interface between SiO2 and Si(001) in model 3, Si dangling bond (backed by three Si, a model of the Pb1 centre) near the interface, 1.0 Å into the Si from interface 1, total charge 0, reaction: Si-H → H in one of that atom's back bonds by HSE06 + transition-state theory with a kT/h prefactor (remark: one path at one site in one model; this method missed its lab check) → base-10 logarithm of the zero-point-corrected forward rate in s⁻¹ at 125 °C -11.4, base-10 logarithm of the zero-point-corrected forward rate in s⁻¹ at 400 °C -1.2
interfacial Si dangling bond with two Si and one Ge neighbours at HfO2/SiO2 on Si0.75Ge0.25(001) coherently strained to Si, 0.4 Å into the Si0.75Ge0.25 from interface 1, the upper (001) face of Si0.75Ge0.25 against SiO2, total charge 0, reaction: Si• + NH3 → Si-NH2 + H by RPBE + transition-state theory with a kT/h prefactor (remark: one path at one site in one model; the bonds that change differ from those named; the released atom ends up bonded, not free; not checked against measurements) → base-10 logarithm of the zero-point-corrected forward rate in s⁻¹ at 125 °C -2.8, base-10 logarithm of the zero-point-corrected forward rate in s⁻¹ at 400 °C 3.8
dangling bond of Si3≡Si• type near the Si(001)/HfSiO4 interface, 0.6 Å into the Si from interface 1, the upper (001) face of Si against HfSiO4, total charge 0, reaction: Si-H + HCl → Si-Cl + H2 by r2SCAN + transition-state theory with a kT/h prefactor (remark: one path at one site in one model; not checked against measurements) → base-10 logarithm of the zero-point-corrected forward rate in s⁻¹ at 125 °C 8.4, base-10 logarithm of the zero-point-corrected forward rate in s⁻¹ at 400 °C 10.5, log10(k_rev/s⁻¹) with zero-point energy correction at 125 °C -2.1, log10(k_rev/s⁻¹) with zero-point energy correction at 400 °C 4.2
an O vacancy near the interface of Si4O5N2 on Si(001), 0.3 Å into the amorphous Si4O5N2 from interface 1, total charge 0, reaction: Si-Si + H2S → Si-SH + H-Si by r2SCAN+rVV10 + transition-state theory with a kT/h prefactor (remark: one path at one site in one model; not checked against measurements) → base-10 logarithm of the zero-point-corrected forward rate in s⁻¹ at 125 °C -13.0, base-10 logarithm of the zero-point-corrected forward rate in s⁻¹ at 400 °C -2.2, log10(k_rev/s⁻¹) with zero-point energy correction at 125 °C -13.8, log10(k_rev/s⁻¹) with zero-point energy correction at 400 °C -2.6
Ge dangling bond backed by two Si and one Ge near the interface of SiO2 on relaxed Si0.5Ge0.5(001), 0.5 Å into the Si0.5Ge0.5 from interface 2, total charge 0, reaction: Ge• + HF → Ge-F + H by r2SCAN+rVV10 + transition-state theory with a kT/h prefactor (remark: one path at one site in one model; the released atom ends up bonded, not free; not checked against measurements) → base-10 logarithm of the zero-point-corrected forward rate in s⁻¹ at 125 °C 1.4, base-10 logarithm of the zero-point-corrected forward rate in s⁻¹ at 400 °C 6.4, log10(k_rev/s⁻¹) with zero-point energy correction at 125 °C -1.2, log10(k_rev/s⁻¹) with zero-point energy correction at 400 °C 4.8
V_O near the interfaces of SiO2 on polar-terminated Al0.25Ga0.75N, 1.1 Å into the amorphous SiO2 from interface 2, the N face, (000-1), of Al0.25Ga0.75N against SiO2, total charge 0, reaction: Si-Si + H2 → Si-H + H-Si by r2SCAN+rVV10 + transition-state theory with a kT/h prefactor (remark: one path at one site in one model; not checked against measurements) → base-10 logarithm of the zero-point-corrected forward rate in s⁻¹ at 125 °C -18.3, base-10 logarithm of the zero-point-corrected forward rate in s⁻¹ at 400 °C -5.3, log10(k_rev/s⁻¹) with zero-point energy correction at 125 °C -7.8, log10(k_rev/s⁻¹) with zero-point energy correction at 400 °C 0.9
an O dangling bond (backed by one Si) near the interface of amorphous SiO2 on monolayer MoS2, 1.6 Å into the amorphous SiO2 from interface 1, total charge 0, reaction: O-H + H′2 → O-H′ + HH′ by RPBE + transition-state theory with a kT/h prefactor (remark: one path at one site in one model; the same calculation in HSE06 missed its lab check) → base-10 logarithm of the zero-point-corrected forward rate in s⁻¹ at 125 °C -13.4, base-10 logarithm of the zero-point-corrected forward rate in s⁻¹ at 400 °C -2.4, log10(k_rev/s⁻¹) with zero-point energy correction at 125 °C -13.4, log10(k_rev/s⁻¹) with zero-point energy correction at 400 °C -2.4
O dangling bond with a single Al back neighbor near the interface of an amorphous Al2O3 film on monolayer MoS2, 0.9 Å into the amorphous Al2O3 from interface 2, total charge 0, reaction: O-H → bare O + H on a nearby anion by HISS + transition-state theory with a kT/h prefactor (remark: one path at one site in one model; a route with other bond changes is lower; not checked against measurements) → base-10 logarithm of the zero-point-corrected forward rate in s⁻¹ at 125 °C -34.1, base-10 logarithm of the zero-point-corrected forward rate in s⁻¹ at 400 °C -14.7
missing O atom near the interface of SiO2 on a relaxed Si0.25Ge0.75(001) substrate, 5.4 Å into the amorphous SiO2 from interface 1, total charge 0, reaction: Si-Si + H2 → Si-H + H-Si by HISS + transition-state theory with a kT/h prefactor (remark: one path at one site in one model; not checked against measurements) → base-10 logarithm of the zero-point-corrected forward rate in s⁻¹ at 125 °C -16.9, base-10 logarithm of the zero-point-corrected forward rate in s⁻¹ at 400 °C -4.5, log10(k_rev/s⁻¹) with zero-point energy correction at 125 °C -31.1, log10(k_rev/s⁻¹) with zero-point energy correction at 400 °C -12.9
V_O near the a-SiO2/β-Ga2O3(-201) interface, 0.4 Å into the amorphous SiO2 from interface 1, total charge 0, reaction: the O vacancy + H2 → 2 H on its cations by HSE06 + transition-state theory with a kT/h prefactor (remark: one path at one site in one model; not checked against measurements) → base-10 logarithm of the zero-point-corrected forward rate in s⁻¹ at 125 °C 8.1, base-10 logarithm of the zero-point-corrected forward rate in s⁻¹ at 400 °C 10.3, log10(k_rev/s⁻¹) with zero-point energy correction at 125 °C -23.9, log10(k_rev/s⁻¹) with zero-point energy correction at 400 °C -8.6
silicon dangling bond back-bonded to three nitrogen atoms near the interface of Si3N4 on polar Al0.25Ga0.75N faces, 1.0 Å into the amorphous Si3N4 from interface 2, the N face, (000-1), of Al0.25Ga0.75N against Si3N4, total charge 0, reaction: Si-H + H2O → Si-OH + H2 by RPBE + transition-state theory with a kT/h prefactor (remark: one path at one site in one model; not checked against measurements) → base-10 logarithm of the zero-point-corrected forward rate in s⁻¹ at 125 °C -5.1, base-10 logarithm of the zero-point-corrected forward rate in s⁻¹ at 400 °C 2.5, log10(k_rev/s⁻¹) with zero-point energy correction at 125 °C -3.2, log10(k_rev/s⁻¹) with zero-point energy correction at 400 °C 3.6
vacant O site near the boundary between a nitrided SiO2 film and the polar faces of the 4H polytype of SiC, 0.6 Å into the amorphous SiO2 from interface 2, the C face, (000-1), of 4H-SiC against nitrided SiO2, total charge +1, reaction: among the atoms of Si-H-C, a step that breaks C-H and forms C-Si and O-H by HISS + transition-state theory with a kT/h prefactor (remark: one path at one site in one model; a more direct path may be much lower; not checked against measurements) → base-10 logarithm of the zero-point-corrected forward rate in s⁻¹ at 125 °C -6.0, base-10 logarithm of the zero-point-corrected forward rate in s⁻¹ at 400 °C 2.0
near-interface Ga dangling bond with three As back-bonds at Al2O3/In0.5Ga0.5As(110), 1.2 Å into the In0.5Ga0.5As from interface 1, the upper (110) face of In0.5Ga0.5As against Al2O3, total charge +1, reaction: Ga-H + H on an anion → bare Ga + H2 by r2SCAN + transition-state theory with a kT/h prefactor (remark: one path at one site in one model; an end point may not be fully relaxed; not checked against measurements) → base-10 logarithm of the zero-point-corrected forward rate in s⁻¹ at 125 °C -0.5, base-10 logarithm of the zero-point-corrected forward rate in s⁻¹ at 400 °C 5.2
a regular O atom near the interface of amorphous SiO2 on rutile SnO2(101), 3.7 Å into the amorphous SiO2 from interface 1, total charge +1, reaction: O-H → H on another O, sought towards the channel's middle by HISS + transition-state theory with a kT/h prefactor (remark: one path at one site in one model; a higher saddle may be missing; the reactants have a lower arrangement; not checked against measurements) → base-10 logarithm of the zero-point-corrected forward rate in s⁻¹ at 125 °C 5.8, base-10 logarithm of the zero-point-corrected forward rate in s⁻¹ at 400 °C 9.0
O-vacancy defect near the interface of an amorphous HfO2 film on amorphous SiO2 (model #2), 5.4 Å into the amorphous HfO2 from interface 1, total charge 0, reaction: among the atoms of the O vacancy + H2, a step that breaks Hf-H, Hf-H, Hf-H and Hf-O and forms Hf-H, Hf-H, Hf-O, Hf-H and Hf-O by RPBE + transition-state theory with a kT/h prefactor (remark: one path at one site in one model; a more direct path may be much lower; not checked against measurements) → base-10 logarithm of the zero-point-corrected forward rate in s⁻¹ at 125 °C 0.4, base-10 logarithm of the zero-point-corrected forward rate in s⁻¹ at 400 °C 5.7, log10(k_rev/s⁻¹) with zero-point energy correction at 125 °C 0.9, log10(k_rev/s⁻¹) with zero-point energy correction at 400 °C 6.0
Si dangling bond (Ge, O, Si back bonds) near the interface in HfO2/SiO2/Si0.5Ge0.5(001) strained to match Si, 0.4 Å into the Si0.5Ge0.5 from interface 4, the lower (001) face of Si0.5Ge0.5 against SiO2, total charge 0, reaction: Si-H + HF → Si-F + H2 by HSE06 + transition-state theory with a kT/h prefactor (remark: one path at one site in one model; an end point may not be fully relaxed; not checked against measurements) → base-10 logarithm of the zero-point-corrected forward rate in s⁻¹ at 125 °C -6.7, base-10 logarithm of the zero-point-corrected forward rate in s⁻¹ at 400 °C 1.5, log10(k_rev/s⁻¹) with zero-point energy correction at 125 °C -19.6, log10(k_rev/s⁻¹) with zero-point energy correction at 400 °C -6.1